At the PET-OMat-S (machine-learned potential) level, AgCu₅Ni₂ (C2/m) (biaxially strained by -1% in the (010) plane) shows a strain energy per atom of 1.884 meV/atom and an average of the two in-plane principal stresses (tension taken as positive) of -2.474 GPa.

At the optPBE-vdW level, Pd₃Sb₄Sr₂Zr (P-4m2) shows a V/N of 25 Å3/atom.

According to GGA-PBEsol, O₅Ta₂ (Pbam) ([100] axis strained uniaxially by +1%) has an effective mass of electrons of 0.69 m_0.

According to OFR2, TiIrRhIn (I-4m2) has a theoretical band gap of 0.0 eV.